Relaxed structures from a DFT study of C on P's site at the In core of the 90° Shockley partial in InP (F-43m)

They can include metastable forms and reference structures, such as a clean host or a free molecule. Learned potentials proposed many of the starting structures, and made any amorphous part.

The defect in the dipole's cell (CIn288P287, charge +2, net moment 1 μB), relaxed in r2SCAN:
576
Lattice="20.4103 -20.5032 0.021 22.9027 20.5032 -0.0398 0 0 16.707" pbc="T T T"
In 23.616 -16.655 0.018
P 11.418 -10.67 0.023
In 8.969 -6.362 0.019
In 16.327 -6.367 0.014
In 30.704 -6.427 0.019
P 30.784 -3.862 0.005
P 37.698 -3.929 -0.002
P 8.893 -3.793 0.02
P 16.476 -3.801 0.022
In 3.971 -2.986 0.012
P 19.284 -0.452 0.029
In 1.124 0.428 0.01
In 8.293 0.424 0.05
In 21.705 0.436 -0.006
P 36.879 2.934 -0.007
P 14.923 3.034 -0.004
P 22.046 2.98 -0.014
In 17.349 3.868 0.013
In 24.468 3.863 -0.016
P 17.414 6.409 0.001
P 24.588 6.417 -0.009
P 31.878 6.358 0.038
In 34.303 7.247 -0.006
In 19.815 7.263 -0.007
In 27.012 7.265 -0.002
P 12.651 9.794 -0.015
P 19.832 9.815 0
P 27.054 9.828 -0.007
In 15.045 10.634 0.028
In 22.23 10.684 -0.011
In 29.475 10.686 0.009
P 22.184 13.243 -0.016
P 29.456 13.255 -0.012
In 17.397 14.028 -0.006
In 24.589 14.098 -0.02
P 24.464 16.657 -0.036
In 19.645 17.494 -0.031
P 3.559 -0.445 0.082
In 31.859 3.778 0.11
P 15.009 13.178 0.085
In 33.188 -3.086 0.286
In 15.179 0.536 0.26
P 33.935 -0.615 0.901
P 36.008 -0.629 1.742
P 12.833 -3.68 1.946
In 11.508 0.659 1.94
In 12.696 -6.272 2.031
In 15.358 -2.637 2.04
P 30.04 -0.496 2
P 22.92 -0.435 2.047
In 25.366 0.446 1.984
In 40.863 0.447 2.044
In 6.751 3.902 2.049
In 9.046 7.31 2.034
P 17.629 -17.509 2.092
In 20.038 -16.647 2.099
P 19.912 -14.093 2.095
P 27.08 -14.059 2.074
In 15.027 -13.27 2.099
In 22.316 -13.24 2.095
P 15.036 -10.688 2.093
P 22.285 -10.685 2.086
P 29.445 -10.66 2.076
In 31.858 -9.891 2.085
In 10.22 -9.76 2.115
In 17.461 -9.823 2.093
In 24.681 -9.818 2.087
P 31.847 -7.357 2.089
P 17.52 -7.253 2.094
P 24.719 -7.264 2.08
P 10.252 -7.165 2.102
In 19.948 -6.406 2.085
In 27.117 -6.416 2.08
P 27.225 -3.859 2.069
P 5.237 -3.817 2.109
P 20.092 -3.846 2.084
In 36.518 -3.141 2.101
In 22.516 -2.978 2.072
In 29.622 -3.038 2.088
In 7.657 -2.925 2.138
C 15.784 -0.433 2.093
In 17.946 0.294 2.099
In 4.819 0.434 2.136
P 18.447 2.878 2.072
P 4.399 2.974 2.078
P 25.69 2.992 2.057
P 11.378 3.153 2.056
In 35.542 3.717 2.079
In 20.84 3.816 2.068
In 28.151 3.824 2.069
In 13.806 3.926 2.102
P 35.505 6.315 2.069
P 20.979 6.38 2.079
P 28.236 6.391 2.079
P 13.829 6.454 2.076
In 30.672 7.238 2.13
In 16.238 7.261 2.09
In 23.384 7.266 2.078
P 16.242 9.802 2.11
P 23.429 9.828 2.079
P 30.709 9.823 2.095
In 18.635 10.659 2.089
In 25.841 10.691 2.079
P 18.588 13.211 2.091
P 25.816 13.255 2.071
In 20.975 14.084 2.074
In 28.232 14.121 2.077
P 20.846 16.641 2.058
In 23.233 17.509 2.051
P 22.864 20.058 2.057
In 34.228 -6.536 2.22
P 33.028 2.883 2.248
P 7.3 -0.372 2.251
P 34.168 -3.999 2.408
In 32.346 0.415 2.644
In 14.861 0.36 3.94
P 12.409 -0.485 3.983
In 28.817 0.427 4.033
In 37.091 0.427 3.993
P 13.865 -7.181 4.147
P 16.416 -3.753 4.136
In 11.622 -2.963 4.078
P 26.428 -0.438 4.12
P 39.576 -0.438 4.06
In 21.711 0.434 4.128
P 14.947 2.938 4.125
P 22.047 2.979 4.15
P 36.851 2.969 4.148
In 17.327 3.842 4.135
In 39.291 3.837 4.132
In 24.476 3.851 4.143
P 10.243 6.538 4.134
P 24.451 16.651 4.143
In 19.645 17.526 4.133
P 21.236 -17.522 4.186
In 23.63 -16.66 4.191
P 16.275 -14.106 4.181
P 23.507 -14.108 4.183
In 18.694 -13.246 4.181
In 25.894 -13.244 4.179
P 11.421 -10.68 4.193
P 18.675 -10.684 4.175
P 25.853 -10.695 4.174
In 28.244 -9.858 4.17
In 13.834 -9.77 4.17
In 21.089 -9.833 4.174
P 21.14 -7.275 4.168
P 28.248 -7.321 4.171
In 30.662 -6.589 4.183
In 23.544 -6.405 4.168
In 9.029 -6.266 4.191
In 16.302 -6.33 4.15
P 30.641 -4.067 4.161
P 37.71 -3.903 4.202
P 23.684 -3.849 4.158
P 9.059 -3.653 4.2
In 3.951 -2.991 4.188
In 18.894 -2.99 4.178
In 26.088 -2.985 4.154
P 3.589 -0.442 4.191
P 19.256 -0.447 4.164
In 1.166 0.433 4.16
P 29.346 2.946 4.179
P 7.865 3.099 4.166
In 10.209 4.021 4.178
P 31.874 6.35 4.241
P 17.407 6.392 4.172
P 24.598 6.413 4.158
In 34.306 7.233 4.162
In 12.655 7.302 4.165
In 19.805 7.254 4.164
In 27.022 7.274 4.161
P 12.645 9.834 4.169
P 19.829 9.806 4.172
P 27.073 9.844 4.162
In 15.055 10.621 4.207
In 22.225 10.679 4.167
In 29.497 10.721 4.173
P 22.181 13.236 4.161
P 29.508 13.305 4.159
In 17.4 14.046 4.185
In 24.583 14.094 4.157
In 31.844 3.77 4.33
P 15.031 13.157 4.261
In 8.39 0.59 4.401
In 32.927 -3.121 4.487
P 32.247 -0.633 5.124
In 10.893 0.626 5.692
P 30.166 -0.632 5.943
P 36.127 -0.502 6.137
In 40.832 0.433 6.15
P 17.517 -7.235 6.23
P 20.106 -3.857 6.247
In 29.584 -3.127 6.235
In 22.526 -2.977 6.245
P 22.893 -0.432 6.221
In 25.316 0.459 6.225
P 18.465 2.968 6.241
P 25.665 3.001 6.241
P 11.422 3.074 6.187
In 20.877 3.841 6.242
In 13.812 3.871 6.189
In 28.112 3.85 6.237
P 13.839 6.417 6.229
In 9.049 7.314 6.24
In 23.397 7.267 6.247
P 25.808 13.242 6.243
In 20.978 14.095 6.247
In 28.222 14.099 6.242
P 20.843 16.654 6.225
In 23.232 17.522 6.229
P 22.871 20.074 6.198
P 17.605 -17.519 6.263
In 20.021 -16.662 6.271
P 19.901 -14.104 6.271
P 27.08 -14.058 6.284
In 22.307 -13.252 6.271
In 15.07 -13.225 6.269
P 15.051 -10.656 6.254
P 22.277 -10.694 6.265
P 29.446 -10.654 6.266
In 31.856 -9.869 6.286
In 10.213 -9.782 6.281
In 17.473 -9.802 6.254
In 24.673 -9.829 6.261
P 24.708 -7.276 6.259
P 31.848 -7.332 6.295
P 10.232 -7.192 6.278
In 19.951 -6.413 6.253
In 27.107 -6.443 6.262
In 12.672 -6.325 6.262
P 27.189 -3.892 6.255
P 5.213 -3.846 6.268
P 12.747 -3.735 6.264
In 36.512 -3.049 6.274
In 7.623 -2.942 6.27
In 15.256 -2.936 6.272
P 7.065 -0.433 6.348
P 15.638 -0.386 6.287
In 4.672 0.431 6.318
In 18.115 0.422 6.279
P 4.383 2.982 6.271
In 35.637 3.841 6.278
In 6.742 3.9 6.277
P 20.99 6.399 6.252
P 28.221 6.41 6.258
P 35.554 6.402 6.253
In 16.234 7.255 6.26
In 30.655 7.258 6.305
P 16.244 9.798 6.293
P 23.431 9.826 6.252
P 30.696 9.833 6.269
In 18.639 10.652 6.261
In 25.844 10.68 6.251
P 18.598 13.201 6.263
In 34.24 -6.525 6.364
P 33.215 2.938 6.429
P 34.194 -3.982 6.482
In 33.844 0.463 6.819
P 10.695 -0.431 8.071
P 26.616 -0.427 8.239
In 29.111 0.436 8.182
In 37.367 0.402 8.17
P 18.669 -10.672 8.348
P 21.136 -7.268 8.345
P 13.893 -7.24 8.328
In 16.333 -6.407 8.338
In 23.544 -6.399 8.345
P 16.476 -3.845 8.33
P 23.692 -3.837 8.336
In 18.927 -3.002 8.337
In 26.098 -2.957 8.335
In 11.298 -2.949 8.265
P 19.337 -0.462 8.321
P 39.759 -0.452 8.284
In 21.749 0.44 8.314
P 36.879 2.934 8.346
P 7.939 2.993 8.34
P 22.058 2.986 8.332
P 29.377 2.976 8.305
P 14.952 3.128 8.331
In 10.279 3.931 8.284
In 17.371 3.894 8.331
In 24.48 3.866 8.332
In 39.294 3.85 8.326
P 24.591 6.42 8.342
P 10.255 6.465 8.309
In 34.301 7.241 8.346
In 12.658 7.262 8.318
In 19.826 7.279 8.341
In 27.015 7.265 8.35
P 12.653 9.797 8.335
P 27.052 9.826 8.346
In 22.236 10.692 8.341
P 22.187 13.249 8.337
P 29.447 13.247 8.34
In 17.398 14.03 8.347
In 24.592 14.102 8.332
P 24.464 16.66 8.317
In 19.647 17.495 8.322
P 21.221 -17.522 8.364
In 23.611 -16.655 8.373
P 16.278 -14.093 8.362
P 23.508 -14.098 8.363
In 18.696 -13.236 8.359
In 25.885 -13.196 8.356
P 11.414 -10.677 8.375
P 25.871 -10.649 8.352
In 13.84 -9.814 8.352
In 21.087 -9.829 8.353
In 28.269 -9.801 8.351
P 28.302 -7.252 8.354
In 8.958 -6.378 8.368
In 30.706 -6.428 8.374
P 30.785 -3.863 8.359
P 37.699 -3.927 8.351
P 8.871 -3.811 8.37
In 3.971 -2.984 8.365
P 3.565 -0.442 8.428
In 1.129 0.429 8.36
In 8.248 0.435 8.421
In 14.645 0.621 8.43
P 17.427 6.434 8.35
P 31.875 6.355 8.39
P 19.838 9.828 8.353
In 15.047 10.635 8.381
In 29.472 10.68 8.36
P 15.011 13.18 8.438
In 31.858 3.775 8.462
In 33.189 -3.086 8.64
P 33.934 -0.615 9.255
In 11.951 0.631 9.988
P 36.008 -0.629 10.096
P 12.743 -3.746 10.297
In 25.38 0.448 10.332
P 17.628 -17.508 10.446
P 19.908 -14.09 10.449
P 27.082 -14.057 10.428
In 22.314 -13.24 10.449
P 15.033 -10.693 10.447
P 22.283 -10.685 10.441
P 29.447 -10.664 10.431
In 31.862 -9.897 10.441
In 17.461 -9.834 10.444
In 24.679 -9.817 10.442
P 31.849 -7.361 10.444
P 17.517 -7.265 10.439
P 24.717 -7.262 10.435
In 19.946 -6.419 10.436
In 27.115 -6.412 10.436
In 12.669 -6.335 10.388
P 20.1 -3.856 10.432
P 27.224 -3.856 10.423
In 15.256 -2.973 10.395
In 22.525 -2.975 10.422
In 29.622 -3.037 10.442
P 15.822 -0.452 10.429
P 30.034 -0.495 10.354
P 22.938 -0.433 10.388
In 18.235 0.436 10.411
In 40.866 0.448 10.397
P 4.396 2.974 10.433
P 18.487 2.983 10.423
P 25.693 2.994 10.41
P 11.419 3.085 10.386
In 35.541 3.714 10.433
In 28.153 3.823 10.422
In 6.747 3.904 10.401
In 20.894 3.856 10.423
In 13.787 3.974 10.423
P 35.503 6.312 10.422
P 20.996 6.409 10.432
P 28.234 6.389 10.433
P 13.84 6.492 10.434
In 9.053 7.305 10.386
In 16.251 7.274 10.442
In 23.401 7.281 10.432
P 23.434 9.839 10.432
P 30.7 9.814 10.449
In 18.641 10.668 10.443
In 25.847 10.696 10.433
P 18.591 13.218 10.445
P 25.816 13.258 10.425
In 20.978 14.089 10.428
In 28.231 14.12 10.431
P 20.848 16.644 10.412
In 23.235 17.511 10.406
P 22.87 20.06 10.41
In 20.036 -16.645 10.454
In 15.026 -13.274 10.453
In 10.21 -9.782 10.469
P 10.228 -7.191 10.456
P 5.234 -3.819 10.463
In 36.518 -3.141 10.455
In 7.654 -2.929 10.495
In 4.807 0.432 10.495
In 30.67 7.231 10.484
P 16.248 9.813 10.465
In 34.229 -6.537 10.574
P 7.279 -0.382 10.618
P 33.025 2.882 10.601
P 34.169 -4 10.762
In 32.342 0.414 10.997
P 12.364 -0.454 12.278
In 37.092 0.426 12.346
P 39.577 -0.438 12.412
In 28.814 0.427 12.391
P 21.234 -17.521 12.54
In 23.629 -16.66 12.545
P 16.274 -14.106 12.536
P 23.506 -14.108 12.537
In 18.692 -13.244 12.537
In 25.894 -13.243 12.531
P 11.417 -10.687 12.549
P 18.67 -10.681 12.535
P 25.852 -10.695 12.528
In 28.244 -9.859 12.522
In 13.831 -9.783 12.528
In 21.087 -9.834 12.529
P 21.137 -7.275 12.523
P 28.247 -7.321 12.524
P 13.861 -7.194 12.509
In 30.662 -6.59 12.536
In 16.313 -6.387 12.524
In 23.542 -6.403 12.522
In 9.029 -6.265 12.549
P 30.641 -4.068 12.515
P 16.432 -3.816 12.516
P 23.684 -3.845 12.512
In 3.953 -2.992 12.544
In 18.904 -2.994 12.513
In 26.089 -2.981 12.509
In 11.628 -2.937 12.456
P 19.347 -0.455 12.516
P 26.422 -0.433 12.482
In 1.165 0.433 12.518
In 14.732 0.446 12.547
In 21.786 0.437 12.497
P 29.344 2.946 12.534
P 14.936 2.992 12.474
P 22.063 2.987 12.511
P 36.85 2.969 12.502
P 7.874 3.096 12.51
In 39.29 3.837 12.486
In 17.333 3.85 12.515
In 24.489 3.857 12.502
In 10.235 3.984 12.488
P 17.41 6.399 12.528
P 24.604 6.418 12.514
P 10.252 6.509 12.476
In 34.304 7.227 12.518
In 12.656 7.295 12.53
In 19.809 7.259 12.521
In 27.027 7.277 12.517
P 12.645 9.828 12.53
P 19.83 9.81 12.527
P 27.075 9.846 12.517
In 22.227 10.681 12.522
In 29.498 10.721 12.529
P 22.181 13.238 12.516
P 29.508 13.305 12.514
In 17.4 14.045 12.54
In 24.584 14.094 12.512
P 24.452 16.651 12.498
In 19.645 17.526 12.488
P 37.71 -3.903 12.556
P 9.065 -3.651 12.554
P 3.587 -0.443 12.555
P 31.872 6.347 12.596
In 15.055 10.619 12.563
P 15.031 13.155 12.616
In 31.842 3.767 12.685
In 32.926 -3.122 12.841
In 8.35 0.583 12.765
P 32.245 -0.633 13.478
In 10.858 0.651 14.002
P 30.165 -0.632 14.298
P 36.127 -0.502 14.49
In 40.831 0.432 14.504
P 11.418 3.081 14.538
P 17.605 -17.519 14.618
In 20.021 -16.661 14.625
P 19.901 -14.103 14.626
P 27.081 -14.061 14.634
In 22.307 -13.251 14.625
In 15.07 -13.225 14.625
P 15.052 -10.656 14.614
P 22.275 -10.693 14.62
P 29.447 -10.663 14.614
In 31.854 -9.87 14.641
In 10.214 -9.779 14.637
In 17.473 -9.803 14.622
In 24.672 -9.828 14.613
P 24.706 -7.275 14.611
P 31.847 -7.333 14.649
P 10.233 -7.188 14.634
P 17.518 -7.235 14.619
In 19.951 -6.411 14.609
In 27.106 -6.443 14.614
In 12.67 -6.316 14.62
P 20.108 -3.854 14.593
P 27.187 -3.891 14.609
P 5.216 -3.849 14.623
P 12.743 -3.722 14.635
In 29.582 -3.126 14.589
In 7.628 -2.951 14.627
In 15.263 -2.984 14.644
In 22.528 -2.974 14.601
In 36.511 -3.049 14.628
P 22.896 -0.429 14.616
In 18.205 0.412 14.613
In 25.319 0.46 14.597
P 4.388 2.98 14.623
P 18.463 2.968 14.612
P 25.667 3.002 14.603
In 20.877 3.842 14.602
In 35.636 3.841 14.633
In 6.749 3.897 14.621
In 13.807 3.858 14.56
In 28.113 3.852 14.595
P 13.841 6.404 14.601
P 20.99 6.398 14.608
P 28.222 6.412 14.614
P 35.554 6.402 14.609
In 9.053 7.302 14.578
In 16.234 7.251 14.619
In 23.397 7.267 14.603
P 16.243 9.794 14.649
P 23.431 9.826 14.608
P 30.697 9.835 14.625
In 18.638 10.649 14.617
In 25.844 10.68 14.606
P 18.597 13.198 14.618
P 25.808 13.241 14.598
In 20.977 14.093 14.601
In 28.223 14.097 14.598
P 20.842 16.653 14.58
In 23.231 17.521 14.583
P 22.869 20.072 14.554
In 34.239 -6.525 14.718
P 7.058 -0.447 14.724
P 15.736 -0.442 14.697
In 4.668 0.429 14.686
In 30.656 7.26 14.66
P 34.193 -3.983 14.836
P 33.215 2.939 14.783
In 33.843 0.463 15.172
P 10.822 -0.373 16.47
In 29.112 0.436 16.54
In 37.366 0.402 16.524
P 39.757 -0.453 16.638
P 26.618 -0.429 16.605
In 10.256 3.945 16.618
P 21.224 -17.522 16.716
P 16.279 -14.093 16.717
P 23.509 -14.099 16.714
In 18.698 -13.237 16.716
In 25.887 -13.197 16.706
P 18.672 -10.673 16.71
P 25.872 -10.651 16.703
In 13.842 -9.8 16.708
In 21.088 -9.825 16.708
In 28.27 -9.805 16.698
P 21.137 -7.264 16.702
P 28.302 -7.255 16.703
P 13.897 -7.225 16.685
In 23.545 -6.399 16.7
P 23.69 -3.837 16.693
In 18.931 -2.994 16.679
In 26.096 -2.958 16.691
In 11.326 -2.919 16.675
P 7.933 2.982 16.69
P 29.379 2.976 16.661
In 39.294 3.85 16.681
P 10.249 6.474 16.661
In 12.655 7.26 16.678
